Simulation summary

[HSE06+D3(BJ)] O dangling bond (backed by three Hf) with added H near the interface of amorphous HfO2 on monolayer MoS2, 1.5 Å into the a-HfO₂ from interface 2 (remark: one site in one model; a lower structure may be missing; not checked against measurements): binding energy (positive if bound) relative to interstitial H 5.4 Å into the amorphous HfO2 (Fermi level at mid-gap of monolayer MoS2) = 0.41 eV, binding energy (positive if bound) relative to interstitial H 5.4 Å into the amorphous HfO2 (Fermi level at the CBM of monolayer MoS2) = 0.41 eV